Formula  Space group  Functional  DOS at the Fermi level [per eV per atom]
Rh2HfP2  P-3m1, trigonal  r2SCAN  0.40
Hf2NiIr3Si4  P-4m2  r2SCAN  0.45
Sn2RuLa3  Pnma, orthorhombic  r2SCAN  0.69
Fe5RhIr2  I4/mmm  r2SCAN  0.29
filled skutterudite LaRu4As12  Im-3  r2SCAN  0.40
CuPdAs6  C2/m, monoclinic  r2SCAN  0.45
AlCoFeCr  F-43m, cubic  r2SCAN  0.15
WTa3S8  Imm2, orthorhombic  r²SCAN+rVV10  0.21
Zr2Fe  Pnma  r2SCAN  0.87
Sn3Pd12Sb  P4/mmm, tetragonal  r2SCAN  0.21
Ba2Pt6InAs  R-3m  r2SCAN  0.48
VTi2B2  Immm, orthorhombic  r2SCAN  0.58
Zn3AuLa3  Imm2, orthorhombic  r2SCAN  0.90
AlZr2Sc3  Cmmm, orthorhombic  r2SCAN  0.78
La6CaTe8  Fm-3m, cubic  r²SCAN+rVV10  0.34
Nb2P5  Pnma, orthorhombic  r2SCAN  0.44